PaSc2Fe2 (Immm), 57Fe Mössbauer spectrum; r2SCAN meta-GGA; Fe isomer shift δ (vs. α-Fe) -0.36 mm/s; nuclear quadrupole splitting of Fe 0.55 mm/s; iron electric field gradient (V<sub>zz</sub>) 3.17 ×10²¹ V/m²; EFG asymmetry parameter η at the Fe site 0.49
Mo2ScNaO8 (P-3m1, no. 164); r2SCAN meta-GGA; energy spacing of the two uppermost valence bands 0.02 eV
NaAgOsBr<sub>6</sub> (P-31c); HSE06 hybrid DFT; calculated smallest direct band-gap energy E<sub>g</sub>,dir 1.32 eV
Ba2Pd4AgSb3 (P-4m2); r2SCAN meta-GGA; number of electrons in occupied 5p states per Ba atom 6.0; barium 5p band centre (filled states only, Fermi level at zero) -13.40 eV; number of electrons in occupied 4d states per Pd atom 9.4; palladium 4d band centre (filled states only, Fermi level at zero) -2.92 eV; number of electrons in occupied 4d states per Ag atom 9.9; silver 4d band centre (filled states only, Fermi level at zero) -4.57 eV
V<sub>12</sub>AlSb<sub>3</sub> (Pmmm), 121Sb Mössbauer parameters; r2SCAN meta-GGA; average isomer shift relative to InSb 3.46 mm/s
NpBr<sub>4</sub>F (I4/m); r2SCAN+rVV10; Np-site μ<sub>spin</sub> magnitude (incl. SOC) 1.98 μB; net spin magnetisation including spin-orbit coupling 1.88 μB per formula unit
C<sub>8</sub>H<sub>10</sub>CdCl<sub>2</sub>N<sub>4</sub> (Pc); r2SCAN+rVV10; Pugh's ratio B/G 2.60; longitudinal acoustic velocity 3.28 km/s; transverse elastic wave velocity v<sub>t</sub> 1.65 km/s; average sound speed v<sub>avg</sub> 1.85 km/s; Θ<sub>D</sub> 246 K; κ<sub>min</sub> 0.73 W/(m K)
Ag<sub>2</sub>PbF<sub>4</sub> (I4<sub>1</sub>/amd); r2SCAN shifted to the HSE06 gap; direct absorption onset at α = 1 μm⁻¹ 4.24 eV; calculated absorption onset relative to the band gap 0.29 eV; direct absorption onset at α = 10 μm⁻¹ 4.39 eV; α<sub>dir</sub>(589 nm) 0.00 per μm; η<sub>max</sub> of an ideal 0.5 μm thick solar cell (direct transitions only) 0.0 %
V<sub>3</sub>O<sub>5</sub>F<sub>3</sub> (Cc); r2SCAN+U shifted to the HSE06 gap; index of refraction along b at a wavelength of 589 nm 2.35; principal refractive index at 589 nm (axis inclined 22° to c) 2.60; RI at 589 nm (vibration direction 21° from a) 2.66
Ba4GeI3 (P2/c); r2SCAN+rVV10; volume 42.6 Å3/atom
K<sub>2</sub>Cu<sub>3</sub>As<sub>4</sub>O<sub>12</sub> (C2/m); r2SCAN meta-GGA; bulk modulus K 49 GPa
Al10Ru2Pr (Cmcm, no. 63); r2SCAN meta-GGA; mean atoms-in-molecules (AIM) basin volume for Pr 20.1 Å³; mean atoms-in-molecules (AIM) basin volume for Ru 36.2 Å³; mean atoms-in-molecules (AIM) basin volume for Al 12.1 Å³
Ir<sub>7</sub>Zn (Fm-3m); r2SCAN meta-GGA; unscreened free-carrier plasma energy ħω_p 7.67 eV; quasi-static Q<sub>LSPR</sub> (−ε<sub>1</sub>/ε<sub>2</sub>) at 633 nm 0.75; solar absorptance at zero transmittance 21 %; visible light transmittance of a 10 nm film 12 %; mean interband ε″ (800–2500 nm) 74
Sc<sub>2</sub>Al (P6<sub>3</sub>/mmc); r2SCAN meta-GGA; L* 73; a* value 3; CIELAB b* 3; CIELAB chroma C* 4
TaNb2B6 (P6/mmm); r2SCAN meta-GGA; number of electrons in occupied 5d states per Ta atom 3.9; tantalum 5d band centre (filled states only, Fermi level at zero) -5.06 eV; number of electrons in occupied 4d states per Nb atom 4.1; niobium 4d band centre (filled states only, Fermi level at zero) -4.53 eV; number of electrons in occupied 2p states per B atom 2.5; boron 2p band centre (filled states only, Fermi level at zero) -6.43 eV
ThOsSi<sub>3</sub> (I4mm); r2SCAN meta-GGA; density of states at the Fermi energy 0.29 per eV per atom